formula & symmetry & system & method & remark & result & experiment \\
\hline
InGa$_{2}$YN$_{4}$ & P-42m & - & HSE06 & - & calculated bandgap 2.04 eV & - \\
Ge$_{11}$C & P3m1 & +1.6% biaxial strain in the (0001) plane, other dimensions held & r²SCAN & - & N(E) within ~0.4 eV of E$_{F}$ 0.074 states/eV per atom; energy difference ΔE with respect to the unstrained lattice 5.990 meV per atom; mean in-plane normal stress in the tension-positive convention 2.876 GPa & - \\
Cd$_{3}$GaN & Pm-3m & - & PET-OMAD-S (machine-learned potential) & - & polycrystalline longitudinal sound velocity 3.537 km/s; polycrystalline shear wave velocity 1.415 km/s; elastic Debye temperature θ$_{D}$ 179.8 K & - \\
trigonal Te & P3121 & - & TPSS & - & lowest optical-branch frequency at the BZ center (negative for an imaginary mode) 85.90 cm^-1 & - \\
NbTeF$_{2}$ & P4/mmm & - & GGA-PBEsol & - & density 4.882 g/cm³; mean NN distance 2.189 Å; unit-cell parameter a 4.044 Å; length of lattice vector c 5.378 Å; ⟨d$_{NN}$⟩ (Nb site, 4-fold coordination) 2.022 Å & - \\
CdI2-type HfS$_{2}$ & - & -1% biaxial strain in the (0001) plane & LDA & - & energy difference ΔE with respect to the unstrained lattice 2.649 meV per atom; mean in-plane normal stress in the tension-positive convention -1.854 GPa & - \\
Nb2ZrO6 & Immm & - & SevenNet-0 (machine-learned potential) & without LO-TO splitting & maximum zone-center phonon frequency (no LO-TO splitting) 521 cm^-1 & - \\
HfGeO$_{4}$ & I4$_{1}$/a & - & GGA-PBE & - & unit-cell parameter a 4.900 Å; length of lattice vector c 10.64 Å; density 8.194 g/cm³; mean NN distance 1.853 Å; shortest Hf–neighbor distance in the first coordination shell 2.141 Å; maximum distance from Hf to its first-shell neighbors 2.283 Å & a = 4.849 Å (scheelite, X-ray diffraction) \\
WMoCSi & P3m1 & -2% biaxial strain in the (0001) plane & GGA-PBEsol & - & unit-cell parameter a 2.902 Å; length of lattice vector c 6.606 Å; density 11.02 g/cm³; mean NN distance 2.264 Å; shortest Mo–neighbor distance in the first coordination shell 2.187 Å; maximum distance from Mo to its first-shell neighbors 2.187 Å & - \\
LiSb$_{2}$ & Cmcm & - & PBE+D3 & doubtful & N(E) within ~0.2 eV of E$_{F}$ 0.395 states/eV per atom & - \\
ordered Ta$_{0.5}$Nb$_{0.5}$Mo & C2/m & - & GGA-PBE & - & calculated bandgap 0.00 eV & - \\
ZrMoN2 & P-6m2 & -1% biaxial strain in the (10-10) plane & SevenNet-0 (machine-learned potential) & - & energy difference ΔE with respect to the unstrained lattice 2.484 meV per atom; mean in-plane normal stress in the tension-positive convention -3.642 GPa & - \\
NaLiSO & P3m1 & - & GGA-PBE & - & unit-cell parameter a 4.047 Å; length of lattice vector c 9.636 Å; density 1.895 g/cm³; mean NN distance 2.031 Å; shortest Na–neighbor distance in the first coordination shell 2.364 Å; maximum distance from Na to its first-shell neighbors 3.026 Å & - \\
NbP & P6$_{3}$/mmc & - & GGA-PBEsol & - & N(E) within ~0.2 eV of E$_{F}$ 0.662 states/eV per atom; average Fermi velocity 3.564 10⁵ m/s & - \\
Cu$_{3}$S$_{2}$Se & P-6m2 & +2.4% uniaxial strain along [0001] & SevenNet-l3i5 (machine-learned potential) & - & energy difference ΔE with respect to the unstrained lattice 4.036 meV per atom; applied uniaxial stress (σ > 0 for tension) 2.960 GPa & - \\
PdNi$_{3}$Si$_{8}$ & Cmmm & - & MACE-MPA-0 (machine-learned potential) & - & bulk modulus B 148 GPa & - \\